Nb32ON40 (Cm), no spin / r²SCAN / energy of formation: -1.22 eV per atom
YIrSi (P213), (201) surface / r²SCAN / surface energy: 1.68 J/m²
BiCd2SbO6 (P21) / r²SCAN / density: 8.12 g/cm³ / energy above competing phases: 3 meV/atom / cohesive energy: 3.82 eV/atom
CaPt4Ga2 (P4_2/mnm), (100) surface plane / PBEsol / surface energy: 1.55 J/m²
aragonite CaCO3 / r²SCAN / net moment: 0.00 μB per atom
LuZnFeO4 (R3m) / r2SCAN, by a search for non-collinear orders / net moment with spins free to turn: 0.00 μB per formula unit
NaLuTe2 (R-3m) / r2SCAN+rVV10 / energy of the cheapest swap of two unlike atoms: 1.30 eV
chalcopyrite LiInSe2 / HSE06 / calculated least direct gap: 2.57 eV [experiment: LiInSe2 (Pna21): band gap 2.85 eV]